First-principles data

| Compound | Case | Theory | Remark | Common logarithm of k_des in s⁻¹ for the molecularly adsorbed species leaving intact at 150 °C |
|---|---|---|---|---|
| methylated a-SiO2 representing SiOCH, with surface densities of 2.8 nm⁻² for Si-CH3 and 1.4 nm⁻² for OH | tricarbonyl(trimethylenemethane)ruthenium adsorbed on a full inhibitor layer of bis(dimethylamino)dimethylsilane (bound by SiMe2(NMe2)2 + H* → SiC4H12N* + C2H7N; 0.7 per nm²), cell footprint 1.45 nm² | transition-state theory on rev-vdW-DF2//r2SCAN+rVV10 | not checked against measurements; one patch of a glass that a learned potential made; the slab may have a lower form; with estimated vibrations | 12.5 |